Computed values

- alpha-lead monoxide, biaxially strained by -1.5% in the (001) plane: LDA frequency of the lowest Γ-point optical mode (negative values denote imaginary frequencies) 87.90 cm^-1
- SnO2 (P3221): r2SCAN frequency of the lowest Γ-point optical mode (negative values denote imaginary frequencies) 100.6 cm^-1
- Ge1 N8 Pb1 Si4 (F-43m, #216): PBEsol frequency of the lowest Γ-point optical mode (negative values denote imaginary frequencies) 167.0 cm^-1, average high-frequency dielectric constant 6.740, long-wavelength refractive index n_∞ averaged over polarisation directions 2.596, n_e − n_o 0.000
- Al1 Ga1 In1 S6 Sc1 (Cm, #8): SevenNet-0 (machine-learned potential) frequency of the lowest Γ-point optical mode (negative values denote imaginary frequencies) 62.44 cm^-1
- Ba1 C1 O1 Si1 (P3m1, #156): PBEsol frequency of the lowest Γ-point optical mode (negative values denote imaginary frequencies) 110.8 cm^-1
- CuPt-ordered Ga0.5Al0.5As: PBE frequency of the lowest Γ-point optical mode (negative values denote imaginary frequencies) 65.58 cm^-1
- α-germanium monotelluride (R3m, #160), (0001)-plane biaxial strain: +2%, cell clamped out of plane: PBE frequency of the lowest Γ-point optical mode (negative values denote imaginary frequencies) 83.49 cm^-1
- Cu3 Na1 O2 (R-3m, #166): SevenNet-l3i5 (machine-learned potential) frequency of the lowest Γ-point optical mode (negative values denote imaginary frequencies) -36.75 cm^-1
- Si2GeSn (Pmm2), +3% shear strain between [100] and [001]: PBEsol frequency of the lowest Γ-point optical mode (negative values denote imaginary frequencies) 72.75 cm^-1
- Hf2Ga6C (Fm-3m): PET-OMat-S (machine-learned potential) frequency of the lowest Γ-point optical mode (negative values denote imaginary frequencies) -177.6 cm^-1
- InGaN2 (P3m1), +0.75% uniaxial strain along [1-100]: GFN1-xTB (tight binding) frequency of the lowest Γ-point optical mode (negative values denote imaginary frequencies) 78.64 cm^-1
- open-framework silicon (Si24) (Cmcm, #63), biaxially strained by -0.75% in the (001) plane: PET-OMat-S (machine-learned potential) frequency of the lowest Γ-point optical mode (negative values denote imaginary frequencies) 57.03 cm^-1
- thallous chloride (TlCl) (Cmcm, #63), biaxially strained by +0.5% in the (100) plane: PBEsol frequency of the lowest Γ-point optical mode (negative values denote imaginary frequencies) 21.98 cm^-1, average high-frequency dielectric constant 5.302, long-wavelength refractive index n_∞ averaged over polarisation directions 2.303 [measured: unstrained TlCl (Pm-3m): electronic permittivity 5.05 (from squared refractive index), refractive index 2.198 (at 750 nm, 298 K)]
- Pb3 S2 Se1 (P-3m1, #164): r2SCAN frequency of the lowest Γ-point optical mode (negative values denote imaginary frequencies) 35.54 cm^-1
- zirconium mononitride (ZrN) (P63/mmc, #194): LDA frequency of the lowest Γ-point optical mode (negative values denote imaginary frequencies) 184.9 cm^-1
- fluorite-type CoSi2 (Fm-3m), +1.5% biaxial strain in the (001) plane, other dimensions held: PET-OMAD-S (machine-learned potential) frequency of the lowest Γ-point optical mode (negative values denote imaginary frequencies) 301.5 cm^-1
- Bi1 Co2 P1 (P-6m2, #187): PET-OMat-S (machine-learned potential) frequency of the lowest Γ-point optical mode (negative values denote imaginary frequencies) 80.39 cm^-1
- Bi3 K5 Sr2 (I4/mmm, #139): MACE-MPA-0 (machine-learned potential) frequency of the lowest Γ-point optical mode (negative values denote imaginary frequencies) 26.33 cm^-1
- Fe2 Mn1 (P-3m1, #164), (0001)-plane biaxial strain: -4.5%, cell clamped out of plane: PBE frequency of the lowest Γ-point optical mode (negative values denote imaginary frequencies) 173.3 cm^-1
- As1 Lu2 O8 P1 (I-4m2, #119): PBEsol frequency of the lowest Γ-point optical mode (negative values denote imaginary frequencies) 100.1 cm^-1, average high-frequency dielectric constant 3.481
- L12 PdCu3 (Pm-3m, #221), biaxially strained by +2% in the (111) plane: PET-OMAD-S (machine-learned potential) frequency of the lowest Γ-point optical mode (negative values denote imaginary frequencies) 126.6 cm^-1
- zinc-blende GaSb (F-43m), +1% biaxial strain in the (001) plane: PBEsol frequency of the lowest Γ-point optical mode (negative values denote imaginary frequencies) 216.8 cm^-1
- rock-salt indium(III) nitride, under uniaxial strain of -1.6% in the [001] direction: GFN1-xTB (tight binding) frequency of the lowest Γ-point optical mode (negative values denote imaginary frequencies) 245.9 cm^-1
- lithium aluminum disulfide (LiAlS2) (P3m1, #156): SevenNet-l3i5 (machine-learned potential) frequency of the lowest Γ-point optical mode (negative values denote imaginary frequencies) 27.70 cm^-1